Calculated properties

We ran r²SCAN on Re diffusion by exchange with a vacancy in Sc-Al compound ScAl [Pm$\bar{3}$m] (substituting for Al, as a complex with a vacant Al site) (remark: not checked against measurements; activation energies built on it missed their lab check) and found that its migration energy for three-dimensional diffusion is 3.06 eV and its energy of the highest solute–vacancy exchange transition state above the lowest-energy solute–vacancy pair is 3.06 eV.
We ran RPBE on diffusion of the pair of substitutional Ti and a vacancy on Al sites along the Σ11 (113)[1-10] symmetric tilt grain boundary in L12 Al3Sc (remark: not checked against measurements; not relaxed in its magnetic state; a lower path may exist) and found that its diffusion barrier along [1$\bar{1}$0] is 0.85 eV, its diffusion barrier along [33$\bar{2}$] is 1.33 eV, its excess migration barrier over bulk for the easiest direction is -0.16 eV and its migration barrier in the easiest direction minus the bulk's, plus the segregation energy is -0.28 eV.
We ran optB86b-vdW on r2SCAN geometries on Nb migration by the vacancy mechanism in Ti2N [P42/mnm] (on Ti's site, paired with a vacancy of Ti) (remark: not checked against measurements; activation energies built on it missed their lab check) and found that its migration energy for three-dimensional diffusion is 2.74 eV and its energy of the highest solute–vacancy exchange transition state above the lowest-energy solute–vacancy pair is 2.74 eV.
When Mo diffusion by exchange with a vacancy in niobium nitride (Nb$_{4}$N$_{3}$) [I4/mmm] (substituting for Nb, as a complex with a vacant Nb site) is calculated with optB86b-vdW on r2SCAN geometries (remark: not checked against measurements; activation energies built on it missed their lab check), the in-plane migration barrier, (001) plane is 3.45 eV, the upper bound on the 3D migration barrier is 4.49 eV and the energy of the highest solute–vacancy exchange transition state above the lowest-energy solute–vacancy pair is 3.14 eV.